We ran HSE06-D3(BJ) on r²SCAN+rVV10 geometries on a bilayer of GaSe-type In2SSe (S-In-In-Se from the bottom) on InSe in AbbA BccB stacking (stacking written from the bottom layer up, anion sites capitalized, lattice mismatch fully accommodated by strain) (remark: not checked against measurements) and found that its change in electrostatic potential from the bottom vacuum to the top vacuum is 161.0 mV. We ran rev-vdW-DF2 on an antiparallel bilayer of ZrSe2 in AbC AcB stacking (at -2% biaxial strain, sites lettered from the bottom, anions in capitals) (remark: not checked against measurements; rough, as the gap is nearly or fully closed) and found that its change in electrostatic potential from the bottom vacuum to the top vacuum is 93.2 mV, its interlayer C-mode frequency (rigid-layer approximation) is 13.4 cm^-1, its LB mode frequency (rigid-layer approximation) is 32.5 cm^-1 and its V_top − V_bottom (mean electrostatic potential at each layer's atoms) is 78.2 mV. We ran HSE06-D3(BJ) on r²SCAN+rVV10 geometries on a 4-layer stack of MoSe2 in AbA BcB CbC BcB stacking (sites lettered from the bottom, anions in capitals) (remark: not checked against measurements) and found that its change in electrostatic potential from the bottom vacuum to the top vacuum is -47.3 mV and its out-of-plane polarization P_2D (positive upward) is -0.419 pC/m. When a 5-layer stack of WSe2 in AbA BcB CaC AcA CaC stacking (stacking notation starts at the bottom, capitals mark anions) is calculated with HSE06-D3(BJ) on r²SCAN+rVV10 geometries (remark: not checked against measurements), the change in electrostatic potential from the bottom vacuum to the top vacuum is -91.0 mV and the out-of-plane polarization P_2D (positive upward) is -0.806 pC/m. When an antiparallel HfS₂/ZrS₂ heterobilayer with AbC AcB stacking (HfS₂ on top) (stacking written from the bottom layer up, anion sites capitalized, lattice mismatch fully accommodated by strain) is calculated with HSE06-D3(BJ) on r²SCAN+rVV10 geometries (remark: not checked against measurements), the change in electrostatic potential from the bottom vacuum to the top vacuum is 35.2 mV. When a bilayer of H-MoSTe (S-Mo-Te from the bottom) on MoSe2 midway between AbA BaB and AbA CbC stacking (stacking written from the bottom layer up, anion sites capitalized, lattice mismatch fully accommodated by strain) is calculated with rev-vdW-DF2 (remark: not checked against measurements), the change in electrostatic potential from the bottom vacuum to the top vacuum is 1355.1 mV. We ran rev-vdW-DF2 in Quantum ESPRESSO on VASP's geometries on a parallel bilayer of boron phosphide on MoS2 in AbA Bc stacking (stacking written from the bottom layer up, anion sites capitalized, lattice mismatch fully accommodated by strain) (remark: not checked against measurements) and found that its change in electrostatic potential from the bottom vacuum to the top vacuum is 246.6 mV. When an antiparallel bilayer of PtS2 on HfS2 in AbC CbA stacking (sites lettered from the bottom, anions in capitals, strained to a common lattice) is calculated with optB86b-vdW (remark: not checked against measurements), the change in electrostatic potential from the bottom vacuum to the top vacuum is 119.4 mV. We ran HSE06-D3(BJ) on r²SCAN+rVV10 geometries on a stack of α-In2Se3 (fourfold side down), α-In2Se3 (fourfold side down) and α-In2Se3 (fourfold side up) (bottom to top) in AbBcA BcCaB CbAaC stacking (stacking notation starts at the bottom, capitals mark anions) (remark: not checked against measurements) and found that its change in electrostatic potential from the bottom vacuum to the top vacuum is -1349.9 mV and its out-of-plane polarization P_2D (positive upward) is -11.952 pC/m. We ran optB86b-vdW on a 0°-aligned SnS₂-on-GaS heterobilayer with AbbA-BcA stacking order (stacking written from the bottom layer up, anion sites capitalized, lattice mismatch fully accommodated by strain) (remark: not checked against measurements) and found that its change in electrostatic potential from the bottom vacuum to the top vacuum is -58.5 mV, its interlayer C-mode frequency (rigid-layer approximation) is 17.0 cm^-1 and its LB mode frequency (rigid-layer approximation) is 31.9 cm^-1. When an antiparallel-stacked PtS₂ bilayer in the AbC AcB configuration (ε_biaxial = -2%, registry given bottom first, anions in caps) is calculated with optB86b-vdW (remark: not checked against measurements), the change in electrostatic potential from the bottom vacuum to the top vacuum is 97.3 mV, the interlayer C-mode frequency (rigid-layer approximation) is 19.3 cm^-1, the LB mode frequency (rigid-layer approximation) is 28.7 cm^-1 and the V_top − V_bottom (mean electrostatic potential at each layer's atoms) is 89.9 mV. When a 5-layer stack of BN in Ab Ba Ac Ba Ab stacking (stacking notation starts at the bottom, capitals mark anions) is calculated with HSE06-D3(BJ) on r²SCAN+rVV10 geometries (remark: not checked against measurements), the change in electrostatic potential from the bottom vacuum to the top vacuum is 0.0 mV and the out-of-plane polarization P_2D (positive upward) is 0.000 pC/m. When a bilayer of H-MoSTe (S-Mo-Te from the bottom) on WSe2 in AbA CaC stacking (sites lettered from the bottom, anions in capitals, strained to a common lattice) is calculated with optB86b-vdW (remark: not checked against measurements), the change in electrostatic potential from the bottom vacuum to the top vacuum is 1402.2 mV, the interlayer C-mode frequency (rigid-layer approximation) is 15.4 cm^-1 and the LB mode frequency (rigid-layer approximation) is 28.0 cm^-1. We ran rev-vdW-DF2 in Quantum ESPRESSO on VASP's geometries on a bilayer of MoSSe (S-Mo-Se from the bottom) on WSe2 in AbA BcB stacking (sites lettered from the bottom, anions in capitals, strained to a common lattice) (remark: not checked against measurements; a Janus layer's step is sensitive to this code's pseudopotentials) and found that its change in electrostatic potential from the bottom vacuum to the top vacuum is 462.6 mV. When a bilayer van der Waals heterostructure of HfSe₂ on GaSe with parallel AbbA CaB stacking (stacking written from the bottom layer up, anion sites capitalized, lattice mismatch fully accommodated by strain) is calculated with optB86b-vdW (remark: not checked against measurements), the change in electrostatic potential from the bottom vacuum to the top vacuum is 38.9 mV, the interlayer C-mode frequency (rigid-layer approximation) is 10.7 cm^-1 and the LB mode frequency (rigid-layer approximation) is 25.1 cm^-1. We ran HSE06-D3(BJ) on r²SCAN+rVV10 geometries on a 5-layer stack of MoS2 in AbA BcB CaC AbA CaC stacking (stacking notation starts at the bottom, capitals mark anions) (remark: not checked against measurements) and found that its change in electrostatic potential from the bottom vacuum to the top vacuum is -103.3 mV and its out-of-plane polarization P_2D (positive upward) is -0.915 pC/m. When a 3-layer stack of WSi2N4 in AbBcBbA BcCaCcB CbBaBbC stacking (stacking notation starts at the bottom, capitals mark anions) is calculated with HSE06-D3(BJ) on r²SCAN+rVV10 geometries (remark: not checked against measurements), the change in electrostatic potential from the bottom vacuum to the top vacuum is 128.9 mV and the out-of-plane polarization P_2D (positive upward) is 1.141 pC/m. When a parallel bilayer of PtS2 on GaS midway between AbbA BcA and AbbA CaB stacking (stacking written from the bottom layer up, anion sites capitalized, lattice mismatch fully accommodated by strain) is calculated with optB86b-vdW (remark: not checked against measurements), the change in electrostatic potential from the bottom vacuum to the top vacuum is -143.8 mV. We ran HSE06-D3(BJ) on r²SCAN+rVV10 geometries on a parallel bilayer of boron phosphide on WS2 in AbA Ab stacking (sites lettered from the bottom, anions in capitals, strained to a common lattice) (remark: not checked against measurements) and found that its change in electrostatic potential from the bottom vacuum to the top vacuum is 44.6 mV. We ran optB86b-vdW on a bilayer of WSSe (Se-W-S from the bottom) on WSe2 midway between AbA BaB and AbA CbC stacking (stacking written from the bottom layer up, anion sites capitalized, lattice mismatch fully accommodated by strain) (remark: not checked against measurements) and found that its change in electrostatic potential from the bottom vacuum to the top vacuum is -712.6 mV. When a bilayer of α-In2Se3-type Ga2S3 (fourfold side down) in AbBcA AbBcA stacking (sites lettered from the bottom, anions in capitals) is calculated with HSE06-D3(BJ) on r²SCAN+rVV10 geometries (remark: not checked against measurements), the change in electrostatic potential from the bottom vacuum to the top vacuum is -3317.7 mV. We ran HSE06-D3(BJ) on r²SCAN+rVV10 geometries on 3R-stacked bilayer WS₂ (AbA BcB) (stacking notation starts at the bottom, capitals mark anions) (remark: not checked against measurements) and found that its change in electrostatic potential from the bottom vacuum to the top vacuum is -47.6 mV. We ran optB86b-vdW on a bilayer of α-In2Se3-type Ga2Se3 (fourfold side down) in AbBcA AcCbA stacking (stacking notation starts at the bottom, capitals mark anions) (remark: not checked against measurements; rough, as the gap is nearly or fully closed) and found that its change in electrostatic potential from the bottom vacuum to the top vacuum is -1999.8 mV. We ran optB86b-vdW on an antiparallel-stacked HfSe₂ bilayer in the AbC AcB configuration (P⊥ = 8 GPa, sites bottom → top, anions uppercase) (remark: not checked against measurements) and found that its change in electrostatic potential from the bottom vacuum to the top vacuum is 97.5 mV, its interlayer C-mode frequency (rigid-layer approximation) is 25.0 cm^-1, its LB mode frequency (rigid-layer approximation) is 56.8 cm^-1 and its V_top − V_bottom (mean electrostatic potential at each layer's atoms) is 73.3 mV. When an antiparallel bilayer of WS2 on MoS2 in AbA AcA stacking (stacking written from the bottom layer up, anion sites capitalized, lattice mismatch fully accommodated by strain) is calculated with optB86b-vdW (remark: not checked against measurements), the change in electrostatic potential from the bottom vacuum to the top vacuum is 16.1 mV. When an antiparallel bilayer of PtSe2 on SnS2 in AbC CbA stacking (stacking written from the bottom layer up, anion sites capitalized, lattice mismatch fully accommodated by strain) is calculated with optB86b-vdW (remark: not checked against measurements), the change in electrostatic potential from the bottom vacuum to the top vacuum is -13.9 mV. When a parallel bilayer of GaS on H-MoTe2 midway between AbA BccB and AbA CaaC stacking (sites lettered from the bottom, anions in capitals, strained to a common lattice) is calculated with optB86b-vdW (remark: not checked against measurements), the change in electrostatic potential from the bottom vacuum to the top vacuum is 7.1 mV. We ran optB86b-vdW on a parallel bilayer of GaSe-type AlTe on InSe midway between AbbA BccB and AbbA CaaC stacking (sites lettered from the bottom, anions in capitals, strained to a common lattice) (remark: not checked against measurements) and found that its change in electrostatic potential from the bottom vacuum to the top vacuum is 153.6 mV. We ran rev-vdW-DF2 on a parallel bilayer of MgCl2 on H-MoTe2 in AbA AbC stacking (stacking written from the bottom layer up, anion sites capitalized, lattice mismatch fully accommodated by strain) (remark: not checked against measurements) and found that its change in electrostatic potential from the bottom vacuum to the top vacuum is 104.2 mV. When an antiparallel bilayer of CdI2-type PbCl2 on InSe in AbbA BaC stacking (stacking written from the bottom layer up, anion sites capitalized, lattice mismatch fully accommodated by strain) is calculated with optB86b-vdW (remark: not checked against measurements), the change in electrostatic potential from the bottom vacuum to the top vacuum is 47.4 mV, the interlayer C-mode frequency (rigid-layer approximation) is 13.4 cm^-1 and the LB mode frequency (rigid-layer approximation) is 24.6 cm^-1. We ran rev-vdW-DF2 on a parallel bilayer of ZrSe2 on GaSe in AbbA AbC stacking (stacking written from the bottom layer up, anion sites capitalized, lattice mismatch fully accommodated by strain) (remark: not checked against measurements) and found that its change in electrostatic potential from the bottom vacuum to the top vacuum is -189.6 mV. We ran HSE06-D3(BJ) on r²SCAN+rVV10 geometries on a bilayer of MoSSe (S-Mo-Se from the bottom) in AbA AcA stacking (stacking notation starts at the bottom, capitals mark anions) (remark: not checked against measurements) and found that its change in electrostatic potential from the bottom vacuum to the top vacuum is 1529.1 mV.